Task: estimate the LDA result for BMo4Si (101) (P4/mcc) (7.4 Å thin film).
Answer: work function 4.73 eV

Q: What does PBEsol give for a neutral Rh vacancy (next to 8 Rh and 4 V) in VRh6Ga (P4/mmm) (32-atom cell, from the pure elements)?
A: The formation energy is 2.55 eV.